Relaxed structures from a DFT study of these cases:
- an O vacancy with added S near the interface of amorphous HfO2 on amorphous InGaZnO4
- an O vacancy near the interface of amorphous HfO2 on amorphous InGaZnO4

They can include metastable forms and reference structures, such as a clean host or a free molecule. Learned potentials proposed many of the starting structures, and made any amorphous part.

A periodic cell (Ga20Hf40In20O159SZn20, charge +4), relaxed in r2SCAN:
260
Lattice="11 0 0 0 11 0 0 0 26.3517" pbc="T T T"
O 7.956 1.1 0.004
O 6.059 8.433 0.073
In 1.679 9.36 0.296
O 4.293 5.818 0.448
O 5.18 0.135 0.514
O 3.416 8.329 0.693
Ga 0.747 4.333 0.76
O 10.282 5.592 0.845
In 9.599 2.082 1.019
Zn 5.207 2.081 1.098
O 0.168 7.981 1.126
O 7.627 9.833 1.491
O 7.141 5.434 1.645
Zn 6.939 7.497 1.59
In 4.822 9.61 1.878
In 9.664 9.565 1.933
O 0.702 10.324 1.886
In 1.864 1.057 2.013
O 0.646 2.812 1.991
O 1.776 5.369 1.99
Zn 7.25 0.621 2.092
Ga 8.94 5.521 2.249
O 3.623 2.172 2.272
In 3.596 6.633 2.309
O 8.749 7.484 2.287
O 6.652 2.438 2.373
Ga 0.621 6.796 2.49
O 9.243 0.803 2.698
O 9.193 3.674 2.684
O 5.348 7.777 2.784
Zn 2.93 3.809 2.928
Zn 6.202 4.226 2.943
O 3.175 10.454 2.883
O 1.956 7.851 3.13
O 5.836 10.88 3.421
O 4.495 4.905 3.45
O 10.418 5.955 3.63
Ga 1.575 9.626 3.636
Zn 4.21 0.939 3.785
In 0.071 3.878 3.836
Zn 8.134 2.464 3.92
O 10.345 9.286 3.967
O 1.209 0.624 4.146
O 7.646 5.993 4.499
In 9.113 7.606 4.546
O 1.971 4.04 4.599
In 10.182 0.382 4.663
In 5.781 7.221 4.772
O 3.655 6.833 4.931
Ga 6.829 10.401 4.87
O 6.723 3.298 5.033
O 7.295 8.673 4.986
O 10.181 2.642 5.224
O 8.156 0.705 5.255
O 3.712 1.748 5.443
O 2.048 9.43 5.478
In 3.648 4.816 5.57
Ga 7.254 4.831 5.885
In 2.016 0.619 6.15
Zn 5.404 2.178 6.108
Ga 2.995 8.005 6.149
O 5.63 5.629 6.311
O 5.97 0.094 6.359
O 9.919 7.529 6.491
O 10.956 10.749 6.544
O 4.766 8.458 6.713
Zn 0.394 8.805 6.8
Ga 10.629 3.058 6.972
Ga 7.733 0.986 7.116
O 0.083 4.771 7.432
O 8.339 4.894 7.375
O 1.838 7.432 7.442
Ga 4.887 10.124 7.491
O 3.3 4.477 7.595
Ga 9.767 6.095 7.582
O 0.991 1.926 7.659
O 6.454 2.256 7.72
Zn 5.556 6.957 7.741
O 3.157 10.707 7.746
O 9.189 2.169 7.79
Zn 1.755 5.596 8.086
O 8.46 10.623 8.127
In 10.405 0.415 8.49
O 7.215 7.23 8.69
In 7.79 3.477 8.913
O 0.622 9.566 8.871
O 5.758 10.371 9.074
Zn 2.029 2.258 9.207
In 7.581 9.15 9.234
Ga 4.207 4.505 9.281
O 4.534 6.419 9.277
O 10.279 6.674 9.321
Ga 2.414 9.975 9.295
Zn 5.506 1.348 9.442
O 3.944 2.638 9.583
O 6.104 4.445 10.07
O 2.447 5.345 10.127
Ga 10.921 8.322 10.051
O 3.666 8.882 10.08
O 2.203 0.45 10.333
O 7.172 1.953 10.265
O 10.092 0.971 10.479
O 9.083 3.952 10.521
In 6.35 6.562 10.555
Ga 3.188 7.099 10.555
O 9.301 9.032 10.597
Ga 9.689 5.667 10.754
O 1.311 2.721 11.002
O 1.411 7.854 11.054
O 6.554 8.73 11.112
Ga 4.975 9.779 11.154
In 8.255 0.581 11.297
O 5.133 0.606 11.376
Zn 0.675 0.562 11.56
In 3.453 1.783 11.584
Ga 1.769 4.372 11.636
O 8.219 6.36 11.613
Zn 6.751 3.29 11.707
O 0.054 5.176 11.894
O 4.589 6.687 11.909
O 3.544 3.852 12.169
In 9.949 3.125 12.274
In 8.561 8.381 12.494
O 0.367 9.935 12.593
O 7.927 2.106 12.863
Ga 4.512 5.167 12.901
Ga 1.088 8.283 12.913
O 4.328 9.331 12.87
O 8.137 10.458 13.004
O 10.786 1.522 13.239
O 6.225 4.44 13.244
O 10.422 7.446 13.319
O 2.698 0.996 13.356
O 2.081 6.672 13.426
O 1.25 3.895 13.612
Zn 7.855 5.697 13.612
Zn 5.582 8.181 13.61
O 7.276 7.52 13.848
Zn 10.173 10.667 13.847
O 9.464 4.488 13.927
Hf 0.277 5.703 14.045
Zn 3.293 10.295 14.103
Hf 1.434 2.091 14.425
Hf 7.417 0.941 14.543
O 1.908 8.807 14.736
O 4.306 5.448 14.757
O 5.643 2.22 15.115
Hf 3.059 7.104 15.248
Hf 5.716 4.179 15.408
O 8.905 10.798 15.366
O 0.631 0.273 15.504
O 4.844 8.087 15.545
O 6.05 10.775 15.647
O 8.424 2.291 15.676
O 7.436 5.153 15.658
O 1.725 5.656 15.805
O 2.891 2.563 15.869
O 0.087 2.726 15.934
O 10.251 5.941 15.856
O 3.283 10.691 16.034
Hf 9.387 4.11 16.058
Hf 9.954 1.062 16.515
Hf 4.478 1.179 16.496
Hf 1.331 9.72 16.579
O 7.7 7.823 16.693
Hf 6.107 9.109 16.789
O 10.878 8.223 17.015
O 2.474 7.84 17.166
Hf 0.622 6.353 17.37
Hf 1.799 3.309 17.487
O 5.631 4.385 17.469
O 10.955 4.296 17.641
Hf 7.215 5.994 17.593
O 10.366 10.536 17.794
O 8.495 4.484 17.855
O 5.863 1.355 18.031
Hf 9.12 8.702 18.012
O 5.497 7.269 18.073
O 7.563 10.007 18.209
O 9.333 1.87 18.284
O 3.486 2.2 18.264
O 2.148 10.289 18.337
O 4.972 9.815 18.405
O 2.154 5.112 18.531
O 1.02 1.984 18.722
Hf 3.279 8.669 18.93
O 8.28 7.075 19.009
Hf 5.29 3.057 19.14
Hf 9.878 3.643 19.269
O 10.682 6.199 19.273
Hf 6.247 0.004 19.628
Hf 9.825 0.38 19.655
Hf 2.562 0.869 19.724
S 5.824 7.2 19.696
O 1.665 7.823 19.801
O 9.954 9.04 19.884
O 6.952 2.784 20.13
O 4.262 7.145 20.236
Hf 1.403 5.76 20.321
O 4.652 1.299 20.378
O 8.681 4.754 20.411
O 8.079 0.026 20.628
O 0.632 0.145 20.632
O 3.147 9.945 20.586
O 9.804 2.114 20.748
O 4.413 4.014 20.726
O 0.413 4.064 20.72
Hf 9.28 6.625 20.844
Hf 0.669 9.113 21.126
O 2.341 2.087 21.375
O 5.947 9.887 21.418
Hf 7.593 3.701 21.8
O 0.088 7.056 21.764
O 7.963 7.813 21.793
Hf 0.424 2.299 21.937
Hf 4.457 5.649 22.011
O 2.423 5.952 22.03
O 6.449 5.331 22.168
Hf 7.898 9.763 22.312
Hf 4.191 2.318 22.362
Hf 4.131 9.39 22.39
O 10.077 9.577 22.503
O 2.077 8.741 22.588
O 8.851 5.504 22.774
O 4.097 0.317 22.896
O 6.216 2.515 22.875
O 4.957 7.499 22.95
O 8.868 2.83 23.164
O 4.063 4.214 23.311
O 0.618 0.831 23.448
Hf 7.23 6.766 23.54
Hf 1.444 7.032 23.506
O 0.476 3.442 23.564
O 8.517 0.124 23.895
O 7.191 8.811 24.01
O 3.23 2.104 24.329
Hf 9.679 4.414 24.337
Hf 10.387 10.423 24.377
Hf 7.452 1.94 24.492
O 6.123 0.376 24.601
O 0.032 6.046 24.589
O 3.932 9.361 24.552
O 2.924 6.388 24.654
O 5.809 5.941 24.82
O 0.597 8.642 24.882
Hf 4.128 0.329 25.008
Hf 1.182 2.041 25.047
O 8.453 6.427 25.16
Hf 3.874 4.404 25.333
O 8.06 3.714 25.36
Hf 4.518 7.495 25.393
O 9.253 9.256 25.82
Hf 7.263 10.043 25.781
O 10.796 0.734 25.903
O 5.394 3.204 25.895
O 10.624 3.287 25.931
Hf 10.097 7.294 25.881
O 2.156 3.696 26.068
O 2.37 0.428 26.188
Zn 6.724 4.82 26.219

A periodic cell (Ga20Hf40In20O159SZn20, charge +4), relaxed in r2SCAN:
260
Lattice="11 0 0 0 11 0 0 0 26.3517" pbc="T T T"
O 7.835 1.1 0.07
O 5.982 8.437 0.153
In 1.653 9.317 0.287
O 5.136 0.12 0.537
O 4.312 5.76 0.488
Ga 0.702 4.331 0.763
O 10.218 5.564 0.839
O 3.376 8.28 0.751
In 9.508 2.095 1.012
Zn 5.207 2.066 1.095
O 0.157 7.939 1.129
O 7.598 9.822 1.536
Zn 6.921 7.505 1.621
O 7.107 5.438 1.68
In 4.812 9.586 1.898
In 9.655 9.569 1.926
O 0.708 10.282 1.91
In 1.841 1.045 2.008
O 0.626 2.807 1.995
O 1.748 5.364 1.993
Zn 7.23 0.612 2.141
O 3.605 2.174 2.26
Ga 8.91 5.508 2.268
In 3.58 6.629 2.303
O 8.739 7.477 2.289
O 6.584 2.419 2.45
Ga 0.615 6.797 2.513
O 9.232 0.803 2.706
O 9.157 3.661 2.692
O 5.331 7.757 2.821
Zn 2.906 3.808 2.908
O 3.182 10.461 2.891
Zn 6.187 4.227 2.972
O 1.949 7.822 3.195
O 4.475 4.913 3.488
O 5.828 10.853 3.468
O 10.403 5.939 3.63
Ga 1.608 9.618 3.639
Zn 4.225 0.967 3.769
In 0.063 3.867 3.814
Zn 8.132 2.459 3.951
O 10.337 9.285 3.974
O 1.226 0.627 4.148
O 7.66 5.965 4.495
In 9.113 7.603 4.526
O 1.962 4.026 4.592
In 10.204 0.375 4.654
In 5.801 7.186 4.777
Ga 6.835 10.37 4.899
O 3.69 6.876 5.019
O 7.299 8.642 5.031
O 6.745 3.294 5.096
O 10.17 2.643 5.21
O 8.182 0.67 5.265
O 3.772 1.748 5.463
In 3.638 4.838 5.538
O 2.117 9.461 5.493
Ga 7.29 4.837 5.922
In 2.073 0.613 6.136
Zn 5.471 2.141 6.142
Ga 3.07 8.066 6.233
O 6.047 0.059 6.429
O 5.692 5.673 6.373
O 9.975 7.543 6.445
O 0 10.767 6.548
Zn 0.426 8.843 6.745
Ga 10.674 3.07 6.931
O 4.811 8.503 6.851
Ga 7.814 0.916 7.128
O 0.173 4.775 7.383
O 8.431 4.906 7.366
O 3.267 4.539 7.541
Ga 9.865 6.089 7.501
O 1.861 7.537 7.502
O 1.027 1.936 7.623
Ga 4.972 10.164 7.619
O 9.28 2.137 7.792
O 6.563 2.186 7.755
Zn 5.731 7.029 7.777
O 3.25 10.797 7.795
Zn 1.77 5.7 8.111
O 8.593 10.579 8.135
In 10.492 0.451 8.525
In 7.92 3.407 8.931
O 7.271 7.316 8.912
O 0.75 9.69 8.909
Zn 2.131 2.397 9.052
Ga 4.288 4.568 9.103
O 10.432 6.753 9.212
O 5.866 10.477 9.197
O 4.666 6.505 9.305
In 7.76 9.214 9.376
Ga 2.537 10.087 9.354
Zn 5.662 1.546 9.458
O 3.967 2.725 9.507
O 6.148 4.403 9.525
O 2.558 5.537 10.04
Ga 0.118 8.338 9.985
O 3.859 9.081 10.18
O 2.193 0.584 10.339
O 9.33 4.073 10.314
O 7.43 1.925 10.415
In 6.473 6.176 10.534
Ga 3.398 7.255 10.507
O 10.132 1.016 10.604
Ga 9.83 5.779 10.648
O 9.556 9.024 10.672
O 1.355 2.981 10.847
O 1.626 7.986 11.011
Ga 5.228 10.129 11.148
O 5.168 1.007 11.397
O 7.08 9.592 11.376
In 3.355 1.952 11.53
Ga 1.924 4.62 11.547
O 8.35 6.466 11.546
Zn 0.717 0.372 11.569
In 8.341 0.397 11.596
In 10.391 2.998 11.753
O 0.23 5.399 11.759
Zn 6.481 2.631 12.004
O 3.638 3.998 12.024
O 4.848 6.803 11.954
O 6.358 4.502 12.476
In 8.809 8.377 12.583
O 0.634 9.97 12.764
Ga 4.677 5.171 12.876
Ga 1.309 8.301 12.88
O 4.736 9.591 12.858
O 7.568 1.575 13.189
O 10.87 1.565 13.215
Zn 7.947 5.335 13.202
O 2.783 1.075 13.344
O 2.209 6.624 13.332
O 10.616 7.52 13.273
Zn 5.71 8.072 13.417
O 1.408 3.965 13.489
O 9.661 4.295 13.53
O 8.731 10.297 13.492
Hf 0.308 5.716 13.891
O 7.496 7.326 13.959
Zn 3.449 10.371 14.006
Zn 10.55 10.701 14.159
Hf 1.478 2.191 14.374
O 2.175 8.82 14.629
O 4.335 5.307 14.705
Hf 7.676 0.567 14.914
O 7.482 4.796 15.213
Hf 3.026 7.018 15.215
O 4.908 7.854 15.197
O 5.776 2.426 15.369
O 9.829 6.053 15.42
Hf 9.349 3.909 15.546
O 0.782 0.366 15.637
O 8.679 2.081 15.798
O 2.913 2.465 15.839
O 1.369 5.93 15.757
O 6.054 10.861 15.806
O 0.251 2.989 15.904
Hf 5.583 4.291 15.891
Hf 7.901 6.789 15.98
O 3.635 10.564 16.047
O 9.151 10.617 16.069
Hf 4.571 1.328 16.565
O 7.27 8.596 16.618
Hf 1.635 9.72 16.597
Hf 5.319 9.145 16.68
O 0.118 8.407 16.916
Hf 10.265 1.262 16.953
O 2.957 8.117 17.036
O 6.635 5.654 17.255
Hf 10.961 6.365 17.318
O 9.809 4.51 17.405
Hf 2.017 3.317 17.472
O 4.541 3.815 17.489
O 9.048 7.158 17.576
Hf 9.133 9.206 17.751
O 4.987 7.234 18.043
O 5.723 1.29 18.186
O 10.488 10.714 18.221
O 1.695 5.126 18.293
O 3.183 1.937 18.443
O 0.592 2.326 18.392
O 2.224 10.268 18.385
O 9.102 1.973 18.474
O 5.006 9.691 18.643
S 6.097 6.28 18.685
O 7.874 10.412 18.771
Hf 3.357 8.357 19.09
Hf 5.039 2.94 19.323
Hf 10.033 3.752 19.325
O 10.59 5.994 19.341
O 1.421 7.9 19.637
Hf 6.155 10.948 19.826
Hf 9.423 0.526 19.856
Hf 2.527 0.598 19.912
O 9.731 8.654 19.896
O 6.79 2.834 20.144
O 8.549 4.809 20.222
Hf 1.47 5.893 20.303
O 3.577 6.68 20.252
O 4.562 1.216 20.52
O 3.163 9.797 20.643
O 0.451 0.137 20.655
O 0.547 4.035 20.71
Hf 9.238 6.656 20.849
O 9.679 2.3 20.877
O 4.14 3.864 20.851
O 7.845 0.247 21.113
Hf 0.422 9.071 21.063
O 2.259 1.958 21.451
O 5.826 9.72 21.495
O 0.014 6.997 21.742
Hf 7.567 3.699 21.752
O 7.847 7.767 21.808
Hf 4.304 5.66 21.925
Hf 0.385 2.328 21.979
O 6.323 5.299 22.087
O 2.218 5.752 22.196
Hf 4.094 2.333 22.457
O 1.926 8.684 22.533
Hf 4 9.327 22.489
O 9.925 9.536 22.531
Hf 7.757 9.71 22.46
O 8.779 5.425 22.695
O 6.134 2.544 22.891
O 3.981 0.268 22.96
O 4.79 7.431 22.969
O 8.724 2.832 23.27
O 3.993 4.238 23.356
O 0.523 0.817 23.494
Hf 7.135 6.682 23.493
Hf 1.39 6.982 23.538
O 0.394 3.428 23.608
O 8.414 0.042 24.05
O 7.037 8.708 24.098
O 3.168 2.101 24.393
Hf 9.573 4.406 24.389
Hf 10.317 10.402 24.411
Hf 7.302 1.985 24.549
O 6.038 0.342 24.605
O 10.95 6.031 24.593
O 3.805 9.317 24.636
O 5.755 5.913 24.834
O 2.835 6.396 24.778
O 0.513 8.638 24.913
Hf 4.054 0.305 25.043
Hf 1.096 2.022 25.083
O 8.418 6.347 25.09
Hf 3.827 4.373 25.34
Hf 4.479 7.459 25.425
O 8.021 3.689 25.504
O 5.386 3.141 25.85
Hf 7.203 10.048 25.824
Hf 10.029 7.269 25.899
O 9.179 9.206 25.875
O 10.709 0.71 25.952
O 10.57 3.274 25.95
O 2.101 3.684 26.082
O 2.296 0.41 26.215
Zn 6.655 4.836 26.257

A periodic cell (Ga20Hf40In20O159SZn20, charge +3, net moment 1 μB), relaxed in r2SCAN:
260
Lattice="11 0 0 0 11 0 0 0 26.3517" pbc="T T T"
O 7.833 1.028 0.07
O 5.944 8.41 0.096
In 1.635 9.32 0.26
O 5.14 0.091 0.506
O 4.259 5.76 0.463
O 3.35 8.279 0.726
Ga 0.796 4.309 0.784
O 10.263 5.54 0.836
In 9.438 2.161 0.973
Zn 5.22 2.026 1.085
O 0.157 7.944 1.11
O 7.559 9.758 1.541
Zn 6.949 7.541 1.589
O 7.129 5.446 1.686
In 4.793 9.567 1.868
In 9.649 9.583 1.898
O 0.703 10.293 1.886
In 1.844 1.044 1.991
O 1.774 5.379 2.01
Zn 7.23 0.571 2.118
O 0.717 2.846 2.059
O 3.631 2.151 2.25
Ga 8.934 5.514 2.277
In 3.581 6.61 2.32
O 8.771 7.471 2.277
O 6.639 2.417 2.38
Ga 0.615 6.8 2.491
O 9.228 0.813 2.664
O 9.184 3.66 2.691
O 5.336 7.748 2.793
Zn 2.903 3.762 2.949
Zn 6.164 4.21 2.883
O 3.173 10.445 2.879
O 1.937 7.835 3.18
O 5.821 10.858 3.442
O 4.479 4.872 3.46
O 10.419 5.944 3.634
Ga 1.579 9.622 3.629
Zn 4.202 0.931 3.771
In 0.079 3.879 3.845
Zn 8.114 2.453 3.907
O 10.327 9.305 3.954
O 1.221 0.62 4.14
O 7.678 5.988 4.49
In 9.125 7.618 4.531
In 10.194 0.394 4.639
O 1.977 4.032 4.636
In 5.801 7.2 4.761
O 3.677 6.826 4.947
Ga 6.832 10.387 4.878
O 7.301 8.661 4.999
O 6.744 3.276 5.06
O 10.205 2.64 5.233
O 8.171 0.689 5.251
O 3.74 1.742 5.444
O 2.074 9.442 5.482
In 3.671 4.806 5.569
Ga 7.288 4.824 5.871
In 2.041 0.623 6.146
Zn 5.433 2.156 6.12
Ga 3.019 8.011 6.151
O 5.669 5.626 6.309
O 6.005 0.081 6.385
O 9.953 7.547 6.468
O 10.98 10.769 6.536
O 4.784 8.461 6.728
Zn 0.422 8.828 6.782
Ga 10.672 3.073 6.969
Ga 7.777 0.97 7.115
O 8.394 4.896 7.346
O 0.125 4.786 7.438
O 1.855 7.457 7.448
Ga 4.919 10.115 7.52
O 3.334 4.49 7.596
Ga 9.809 6.113 7.557
O 1.03 1.939 7.671
O 6.5 2.233 7.736
Zn 5.616 6.966 7.727
O 9.231 2.17 7.78
O 3.201 10.741 7.762
Zn 1.795 5.621 8.095
O 8.519 10.626 8.147
In 10.454 0.449 8.491
O 7.281 7.233 8.675
In 7.853 3.48 8.898
O 0.67 9.628 8.89
O 5.826 10.347 9.09
Zn 2.062 2.306 9.226
Ga 4.278 4.503 9.255
O 4.601 6.433 9.269
O 10.325 6.739 9.285
In 7.661 9.139 9.253
Ga 2.46 10.023 9.314
Zn 5.603 1.366 9.433
O 3.986 2.632 9.555
O 6.169 4.437 9.959
Ga 10.967 8.366 10.049
O 3.727 8.912 10.042
O 2.49 5.401 10.095
O 7.294 1.93 10.278
O 2.275 0.501 10.377
O 9.195 3.987 10.45
O 10.179 1.005 10.499
In 6.428 6.522 10.528
Ga 3.256 7.133 10.52
O 9.358 9.075 10.647
Ga 9.778 5.696 10.708
O 1.237 2.823 10.964
O 1.474 7.914 11.03
O 6.637 8.713 11.138
Ga 5.07 9.802 11.098
In 8.368 0.531 11.338
O 5.248 0.63 11.335
Zn 0.75 0.538 11.58
In 3.576 1.784 11.587
Ga 1.841 4.434 11.615
O 8.313 6.391 11.578
Zn 6.861 3.202 11.716
O 0.143 5.284 11.863
O 4.653 6.702 11.891
O 3.63 3.861 12.003
In 10.172 3.072 12.111
In 8.618 8.382 12.579
O 0.459 9.959 12.631
O 8.181 2.12 12.829
Ga 4.598 5.119 12.824
O 4.434 9.359 12.799
Ga 1.174 8.314 12.892
O 6.305 4.473 13.03
O 8.31 10.459 13.097
O 10.99 1.531 13.245
O 2.938 1.077 13.435
Zn 7.948 5.545 13.433
O 2.108 6.707 13.388
O 10.486 7.511 13.355
Zn 5.631 8.04 13.413
O 1.437 3.985 13.545
O 9.685 4.43 13.879
O 7.33 7.385 13.884
Hf 0.268 5.734 14.014
Zn 10.396 10.701 13.993
Zn 3.488 10.326 14.108
Hf 1.585 2.193 14.408
Hf 7.708 1.036 14.571
O 4.264 5.404 14.633
O 2.062 8.867 14.696
O 5.96 2.393 14.954
Hf 3.059 7.036 15.185
O 4.791 8.106 15.306
O 7.66 4.946 15.359
O 9.211 10.858 15.527
O 6.291 0.001 15.587
O 0.889 0.337 15.572
Hf 5.758 4.385 15.57
O 8.677 2.278 15.773
O 1.564 5.711 15.759
O 0.267 2.857 15.861
O 10.03 6.124 15.926
O 2.946 2.535 15.969
Hf 9.492 4.093 16.052
O 3.812 10.62 16.071
Hf 4.773 1.475 16.342
O 7.531 8.535 16.54
Hf 5.662 9.382 16.513
Hf 1.474 9.683 16.531
Hf 10.275 1.195 16.712
Hf 7.754 6.466 16.82
O 5.885 6.031 16.86
O 10.908 8.402 16.984
O 2.496 7.831 17.102
O 5.171 3.454 17.224
Hf 0.564 6.467 17.384
Hf 1.82 3.365 17.521
O 10.92 4.295 17.66
O 8.45 4.715 17.738
Hf 9.059 9.137 17.832
O 10.413 10.68 18.009
O 5.556 1.083 18.142
O 0.935 1.743 18.27
O 9.294 2.052 18.333
O 2.31 10.261 18.25
O 2.059 5.29 18.515
O 5.163 9.382 18.503
O 8.313 7.349 18.608
O 7.836 10.538 18.583
O 3.208 2.458 18.728
S 4.779 6.365 18.848
Hf 3.267 8.562 18.986
O 10.569 6.161 19.185
Hf 5.224 2.952 19.251
Hf 9.629 3.897 19.281
Hf 2.305 0.86 19.605
Hf 9.425 0.557 19.719
O 1.504 7.877 19.717
Hf 6.108 10.832 19.781
O 9.795 9.027 19.891
O 7.035 3.122 20.029
Hf 1.243 5.795 20.345
O 4.101 6.929 20.271
O 4.843 1.309 20.54
Hf 9.142 7.027 20.472
O 0.403 0.25 20.571
O 0.419 3.982 20.561
O 8.682 5.071 20.61
O 3.104 9.94 20.563
O 9.591 2.295 20.836
O 4.333 3.921 20.851
O 7.826 0.187 20.973
Hf 0.521 9.175 21.099
O 2.26 1.971 21.368
O 5.83 9.647 21.452
O 10.922 7.102 21.642
Hf 0.34 2.267 21.89
Hf 7.564 3.778 21.871
O 7.91 7.781 21.868
O 6.316 5.399 22.072
Hf 4.34 5.615 22.057
O 2.26 5.935 22.061
Hf 4.121 2.301 22.354
Hf 3.994 9.354 22.418
Hf 7.802 9.749 22.444
O 1.931 8.736 22.542
O 9.97 9.594 22.512
O 4.054 0.263 22.898
O 6.138 2.609 22.916
O 4.793 7.458 23.046
O 8.496 5.273 23.166
O 8.729 2.735 23.33
O 0.531 0.807 23.444
O 3.91 4.194 23.365
O 0.405 3.394 23.539
Hf 7.1 6.726 23.542
Hf 1.298 7.034 23.511
O 8.421 0.042 24.031
O 7.069 8.764 24.079
O 3.166 2.032 24.319
Hf 9.671 4.241 24.412
Hf 10.31 10.42 24.416
O 10.814 6.052 24.513
O 6.056 0.32 24.574
Hf 7.251 1.992 24.61
O 3.775 9.335 24.591
O 2.743 6.442 24.718
O 5.683 5.822 24.807
O 0.497 8.627 24.879
Hf 4.075 0.294 25.004
Hf 1.165 1.987 25.044
Hf 3.951 4.315 25.369
O 8.204 6.559 25.39
Hf 4.403 7.451 25.392
O 8.152 3.595 25.679
O 5.443 2.997 25.765
Hf 7.196 10.016 25.806
O 10.74 0.718 25.921
Hf 9.985 7.254 25.922
O 9.209 9.254 25.912
O 10.701 3.233 25.989
O 2.191 3.653 26.077
O 2.316 0.41 26.197
Zn 6.934 5.042 26.167
